compound; system; theory; remark; result
O dangling bond (backed by one Ge) with added H near the interface of GeO2 on Ge(001) (model 2); 4.3 Å deep in a-GeO₂, measured from interface 2; DFT-HSE06; "one site in one model; a lower structure may be missing; not checked against measurements"; "binding energy of H relative to an interstitial H 4.1 Å into the amorphous GeO₂, EF at the valence-band maximum of Ge (positive = bound) 1.96 eV; energy gained by binding H, relative to interstitial H 4.1 Å into a-GeO₂, for EF at the centre of the Ge gap 1.96 eV"
reaction Ir(C2H4)2(Cp)* + H* → Ir(C2H4)2* + CpH* on Ir(211) precovered with 5.5 H per nm²; lateral cell area: 1.82 nm²; r2SCAN+rVV10//rev-vdW-DF2; "the same calculation in rev-vdW-DF2 missed its lab check on clean surfaces' barriers; the clean surface was searched harder than the layer; an earlier saddle may be higher; the clean surface's cell may differ in width; the clean surface's value is doubtful"; difference in gas-referenced transition-state energy between the covered and clean surfaces (covered − clean) 0.90 eV
monoclinic hafnia; complex of a lanthanum atom occupying a hafnium lattice site and a niobium atom occupying a hafnium lattice site, charge +1, spin 1/2, about C1 symmetry, nucleus: Hf with 7 O at 2.03 to 2.28 Å, 2.21 Å from the atom with the most spin; r2SCAN on HSE06 geometries; -; ∫(ρ↑ − ρ↓) dV over the atom's Voronoi cell 0.004 electrons
Ru(0001) with no preadsorbed species; "band of the bend of CH bonded to two C and Co (mixed with the C-C stretch of CH bonded to two C and Co; the 4th highest in wavenumber of 6 such; 2 modes per cell) at the reacting site after the step CoCp(CO)2 → Co(C5H5)(CO)* + CO*, A_cell = 1.0 nm²"; rev-vdW-DF2; "not checked against measurements; the product may have lower forms"; absolute IR intensity A per cell (E-field perpendicular to the surface) 0.5 km/mol